Simulation summary

HSE06 gives Lu2NbVO8 (I-4m2) a formation enthalpy of -3.18 eV/atom.

r²SCAN predicts that Sc3PtAu2 (P4/mmm) has a compression modulus of 126 GPa.

PET-OMat-S (machine-learned potential) predicts that Sn3Pb3S2Te4 (Pm) (-1% [100] uniaxial strain) has an energy relative to the unstrained structure of 0.288 meV atom⁻¹ and a σ (uniaxial, tension positive) of -0.292 GPa.

LAK gives Lu2AlNbO7 (Cm) ((001) plane strained biaxially by +1.6%, remaining dimensions unchanged) (remark: doubtful) a conduction-band effective mass of 2.88 m_e.

PET-MAD-S 1.6 (machine-learned potential) predicts that Sr2IrPtGa4 (Amm2) (remark: without LO-TO splitting) has a top zone-centre optical mode of 201 1/cm.

SevenNet-0 (machine-learned potential) predicts that CrFe2Ni5 (I4/mmm) has a Hill-averaged shear modulus GH of 58.36 GPa, a Young's modulus (Voigt–Reuss–Hill average) of 155.7 GPa, an elastic constant C11 of 249.1 GPa, an elastic constant C12 of 77.73 GPa, an elastic constant C13 of 133.6 GPa and an elastic constant C33 of 224.9 GPa.

HSE06 predicts that Ni2Cu4Al9 (P-3m1) (pressure: 20 GPa) has a computed band-gap energy of 0.00 eV.

MS-B86bl gives CuAl2AsSe2 (I-4m2) (in the unit cell of CuAl2PSe2) a directionally averaged hole effective mass (harmonic mean) of 0.425 m_e.

PBEsol predicts that ScAg2O4 (I41/a) (-1.5% [001] uniaxial strain) has a volume of 11.3 Å³ per atom.

PET-OMat-S (machine-learned potential) gives Ti8Fe6CoIr (I4/mmm) a lowest zone-centre optic mode frequency (negative when imaginary) of 78.58 1/cm.

PET-OMAD-S+D3(BJ) (machine-learned potential) predicts that TlGaSeTe (R3m) has a lowest zone-centre optic mode frequency (negative when imaginary) of 18.94 1/cm.

r²SCAN gives diyttrium carbide electride (R-3m) ((10-10)-plane biaxial strain: -1.5%) a DOS within ~0.2 eV of EF of 0.753 states/eV per atom, an average vF of 2.243 10⁵ m/s, an energy relative to the unstrained structure of 4.935 meV atom⁻¹ and a mean biaxial stress (tension positive) of -2.274 GPa.